Within r2SCAN+rVV10 with HSE06 band edges, the W_Sn defect in α-stannous oxide (P4/nmm) (growth conditions chosen to minimise the dopant's formation energy, chemical potentials of -0.73 eV (W) and 0 eV (Sn) referenced to the elements) (remark: an unsure finite-size correction; not checked against measurements) is found to have a defect formation energy of the +2 charge state for EF at the valence band edge of 2.88 eV and a defect formation energy with EF halfway between the VBM and CBM of 3.15 eV.
Within r2SCAN+rVV10 with HSE06 band edges, the Mg_i defect in wurtzite cadmium selenide (at the chemical-potential limit giving the lowest formation energy, Δμ(Mg) = -1.49 eV (elemental reference)) (remark: a lower state may be missing; not checked against measurements) is found to have a defect formation energy of the +2 charge state for EF at the valence band edge of -1.09 eV and a defect formation energy with EF halfway between the VBM and CBM of 0.49 eV.
The Mg_Pb defect in orthorhombic lead zirconium oxide (PbZrO3) (Pbam) (on the 4g site with 4 O neighbours at a mean 2.50 Å, in the growth that favours it most, with chemical potentials relative to the elements of -4.85 eV for Mg and -1.39 eV for Pb) was studied in r2SCAN with HSE06 band edges (remark: not checked against measurements), where its defect formation energy of the 0 charge state for EF at the valence band edge equals 1.34 eV, its defect formation energy of the -1 charge state for EF at the valence band edge equals 5.22 eV, its defect formation energy of the -2 charge state for EF at the valence band edge equals 8.43 eV and its defect formation energy with EF halfway between the VBM and CBM equals 1.34 eV.
Within r2SCAN with HSE06 band edges + a polaron self-interaction correction, the B_In defect in bixbyite indium sesquioxide (Wyckoff position 24d, 6-fold coordinated by O, mean distance 2.19 Å, chemical potentials at the lowest formation energy: Δμ(B) = -2.19 eV, Δμ(In) = -0.02 eV (referenced to the elements)) (remark: not checked against measurements) is found to have a defect formation energy of the +1 charge state for EF at the valence band edge of 1.64 eV.
The W_In defect in cubic In3AlAs4 (P-43m) (ordered alloy, at the chemical-potential limit that minimizes the defect formation energy, μ_W = 0 eV and μ_In = -0.54 eV referenced to the elements) was studied in r2SCAN+rVV10 with HSE06 band edges (remark: not checked against measurements), where its defect formation energy of the +2 charge state for EF at the valence band edge equals 1.88 eV, its defect formation energy of the +1 charge state for EF at the valence band edge equals 1.91 eV and its defect formation energy with EF halfway between the VBM and CBM equals 2.43 eV.
Within r2SCAN with HSE06 band edges, the Bi_Y defect in cubic yttrium(III) oxide (8a site, 6-fold coordinated by O, average neighbour distance 2.28 Å, at the chemical potentials giving the lowest formation energy, μ_Bi = -1.66 eV and μ_Y = -8.04 eV referenced to the elements) (remark: not checked against measurements) is found to have a defect formation energy of the +2 charge state for EF at the valence band edge of -3.10 eV, a defect formation energy of the +1 charge state for EF at the valence band edge of -1.32 eV, a defect formation energy of the 0 charge state for EF at the valence band edge of 0.39 eV, a defect formation energy of the -1 charge state for EF at the valence band edge of 5.16 eV, a defect formation energy of the -2 charge state for EF at the valence band edge of 9.87 eV and a defect formation energy with EF halfway between the VBM and CBM of 0.39 eV.
Within r2SCAN with HSE06 band edges, the Bi_As defect in CuAu-ordered GaAlAs2 (ordered alloy, at the chemical-potential limit that minimizes the defect formation energy, μ_Bi = 0 eV and μ_As = -0.85 eV referenced to the elements) (remark: the defect may not keep this charge in a larger cell; not checked against measurements) is found to have a defect formation energy of the +2 charge state for EF at the valence band edge of 1.13 eV and a defect formation energy of the +1 charge state for EF at the valence band edge of 0.82 eV.
Ta on La's site in hexagonal La2O3 (P-3m1) (in the growth that favours it most, with chemical potentials relative to the elements of 0 eV for Ta and -1.69 eV for La) was studied in r2SCAN with HSE06 band edges (remark: not checked against measurements), where its defect formation energy of the +2 charge state for EF at the valence band edge equals -5.89 eV, its defect formation energy of the +1 charge state for EF at the valence band edge equals -1.67 eV, its defect formation energy of the 0 charge state for EF at the valence band edge equals 2.65 eV, its defect formation energy of the -1 charge state for EF at the valence band edge equals 7.32 eV, its defect formation energy of the -2 charge state for EF at the valence band edge equals 11.87 eV and its defect formation energy of the -3 charge state for EF at the valence band edge equals 16.62 eV.